First-principles data

compound	symmetry	system	theory	remark	isotropic ⁷⁵As hyperfine coupling a [MHz]	axial ⁷⁵As hyperfine coupling b (A∥ = a + 2b) [MHz]
zinc-blende GaAs	F-43m	S on As's site next to a vacancy of Ga, charge -1, spin 1/2, about Cs symmetry, nucleus: As with 3 Ga at 2.43 to 2.47 Å, with the most spin, mean of 2 alike	DD-PBE0 on HSE06 geometries	the isotropic part lacks core polarization	324	75.6